First-principles data

Task: estimate the r2SCAN+rVV10 result for the reaction 1/2 N2(g) → N(surface) on restructured form of adsorbate-free C54-TiSi2(001) after adsorbing 3.8 N per nm² (1.57 nm^2 surface supercell) (remark: not checked against measurements; a rebuilt layer, which a real surface needn't reach).
Answer: avg. reaction energy, zero to current coverage -1.72 eV and mean differential reaction energy over the coverage step from 0.6 per nm² to this coverage -1.71 eV